Simulation summary

Nd2Pd5Ge2 (space group P4/mmm, #123) was studied in r2SCAN, where its modulus of rigidity (G) equals 43 GPa and its Young's modulus equals 115 GPa.
Zr3TlN (space group Pm-3m, #221) (no spin) was studied in r2SCAN, where its ΔEf equals -0.85 eV per atom.
Within r2SCAN+rVV10, RbVN2 (space group I-42d, #122) is found to have a ΔEf of -0.99 eV per atom.
Sr2ZnO3 (space group C2/c) was studied in r2SCAN, where its average volume per atom equals 15.1 Å³/atom.
Within r2SCAN+rVV10, weberite-type La3TaO7 is found to have an average volume per atom of 14.8 Å³/atom.
K2In2Sb3 (space group P21/c, #14) was studied in r2SCAN+rVV10, where its crystallographic density Dx equals 4.61 g/cm3, its energy above the convex hull of competing phases equals -44 meV atom⁻¹ and its energy of cohesion equals 2.70 eV per atom.
Within r2SCAN, Ti7Ta8WC16 (space group P-1, #2) is found to have an average volume per atom of 10.6 Å³/atom.
Al2GeO5 (space group Cmcm, #63) was studied in r2SCAN, where its ΔEf equals -2.70 eV per atom.
Within r2SCAN+rVV10, orthorhombic LaGaO3 (space group Pnma, #62) is found to have a ΔEf of -3.04 eV per atom.
Within r2SCAN, MoCrAl2B2 (space group Amm2, #38) is found to have a ΔEf of -0.38 eV per atom.
BaCa7Nb8O24(O2)4 (space group P1, #1) was studied in r2SCAN, where its K0 equals 98 GPa.
a (010)-oriented Ba3MgTl surface (space group Pmc21, #26) was studied in r2SCAN+rVV10, where its surface energy σ equals 0.46 J m-2.
ordered Rb0.75Na0.25O2 (space group I-42m, #121) was studied in HSE06, where its calculated minimum vertical gap between the valence and conduction bands equals 2.58 eV.
Sc6S5 (space group C2/m, #12) was studied in r2SCAN, where its Wulff shape elongation equals 1, its flatness of the equilibrium crystal habit equals 1.001, its surface area fraction of the dominant form on the equilibrium crystal shape equals 67 %, its weighted surface energy γ̄ (Wulff shape) equals 0.70 J m-2, its E_form (5 nm NP) equals -1.803 eV per atom and its Wulff crystal sphericity equals 0.81.
Within r2SCAN+rVV10, BaBS3 (space group P1, #1) is found to have a magnetization M of 0.00 μB per atom.
Ni3SiB (space group C2/m, #12) was studied in r2SCAN, where its modulus of rigidity (G) equals 73 GPa and its Young's modulus equals 196 GPa.
V_S^0 in Cu2ZnGeTe2S2 (space group P1, #1) was studied in r2SCAN, where its vacancy-induced change in total magnetic moment equals 0.00 μB.
Ba8PbGe7O24 (space group P1) was studied in HSE06, where its average volume per atom equals 17.5 Å³/atom.
Within r2SCAN, a (11-22)-oriented ZnS surface (space group P63mc, #186) is found to have a surface energy σ of 0.64 J m-2.
The (110) surface of AgMg2AlS4 (space group Pmn21) was studied in r2SCAN+rVV10, where its surface energy σ equals 0.60 J m-2.
Ni13In9 (space group C2/m, #12) was studied in PBEsol, where its ΔEf equals -0.15 eV per atom.
Na on Mg's site in Mg2Cd3Se5 (space group I-4m2) was studied in the study of a defect (r2SCAN+rVV10, against HSE06's band edges, with one trapped carrier's self-interaction removed), where its defect formation energy (DFE) with EF at the center of the band gap, under defect-favoring growth conditions equals 0.65 eV.
Within r2SCAN+D4, Zr2Se3S3 (space group Pm) is found to have an average volume per atom of 22.7 Å³/atom.
Within HSE06, SrAl2Te2Se2 (space group Cccm, #66) is found to have a calculated minimum vertical gap between the valence and conduction bands of 3.32 eV and a calculated band gap with SOC of 2.83 eV.
Ag8Cd15PdAl8O32 (space group C2, #5) was studied in r2SCAN, where its K0 equals 106 GPa.
Within r2SCAN, the (11-20) surface of Li5Cu2Ge2 (space group P-3m1) (remark: on (11−20), O next to Li, H to Ge and Li) is found to have a H2O dissociation barrier relative to the adsorbed molecule at the r2SCAN level of 0.21 eV and an ETS for H2O dissociation in r2SCAN of -0.82 eV.
a (31-1)-oriented CsTlO surface (space group C2/m, #12) was studied in r2SCAN, where its surface energy σ equals 0.15 J m-2.
GaSe2 (space group C2/m, #12) was studied in HSE06, where its calculated band-gap energy equals 0.85 eV.
Within r2SCAN, Al32B (space group Pm-3m, #221) (no spin) is found to have an average volume per atom of 15.8 Å³/atom.
BaCo (space group R-3m, #166) was studied in r2SCAN+rVV10, where its maximum magnetic moment on an individual atom equals 1.75 μB, its saturation magnetic polarisation Js equals 0.29 T, its absolute spin polarisation at the Fermi level equals 15 % and its FM stabilisation energy against the most favourable competing order equals 18 meV per magnetic atom.
ThGeO4 (space group I41/amd, #141) was studied in HSE06, where its calculated minimum vertical gap between the valence and conduction bands equals 5.99 eV.
Within r2SCAN, a (001)-oriented melilite-type Ca2ZnGe2O7 surface (remark: about 3.4 eV more on a face of like energy; a learned potential puts a cut that couldn't be used 0.15 J/m² lower; the crystal distorts in a learned potential) is found to have an electron affinity χ from a semilocal functional of 0.29 eV and a depth of the valence band maximum below the vacuum level in semilocal DFT of 3.98 eV.